Computed values

RPBE run on 4-atom Ta cluster on TiN(111) capped by 1 ML O occupying the N sites of the following layer, unreacted adsorbed state (remark: the same calculation in r2SCAN+rVV10 missed its lab check; a much lower form may have been missed; a larger cell may hold a lower, longer shape; rests on an intact structure that is metastable against reacting with the surface; an idealized termination; the flat form isn't level) finished: energy of the heaped or upright form less the flat-lying form = -0.44 eV